First-principles data

We ran r²SCAN on HSE06 geometries on Nb incorporated on the Zr sublattice adjacent to Y incorporated on the Zr sublattice in m-ZrO2 (charge +1, spin 1/2, about C1 symmetry, nucleus: Zr with 7 O at 2.07 to 2.19 Å, 2.19 Å from the atom with the most spin) and found that its quadrupolar coupling constant of ⁹¹Zr is -23.5 MHz and its spin-up minus spin-down electron count in the atom's Voronoi cell is -0.016 electrons.
When N incorporated on the O sublattice adjacent to N incorporated on the O sublattice in ZrHfO4 (Pc, #7) (polar orthorhombic phase, Hf and Zr in alternate (001) planes, charge -1, spin 1/2, on the O site with 2 Hf and 1 Zr at a mean 2.11 Å and the O site with 2 Hf and 2 Zr at a mean 2.19 Å, about C1 symmetry, nucleus: Zr with 5 O at 2.06 to 2.29 Å and 2 N at 2.09 to 2.21 Å, 2.21 Å from the atom with the most spin) is calculated with PBEsol on HSE06 geometries (remark: this charge is never the stable one; the sign means little, as η is near 1), the quadrupolar coupling constant of ⁹¹Zr is 22.3 MHz.
When a Si monovacancy in zircon (ZrSiO4) (charge 0, spin 1, about C1 symmetry, nucleus: Zr with 8 O at 2.03 to 2.46 Å, 3.39 Å from the atom with the most spin) is calculated with DD-PBE0 on HSE06 geometries (remark: a lower, rearranged state exists; the state is in doubt), the quadrupolar coupling constant of ⁹¹Zr is -46.1 MHz and the spin-up minus spin-down electron count in the atom's Voronoi cell is 0.007 electrons.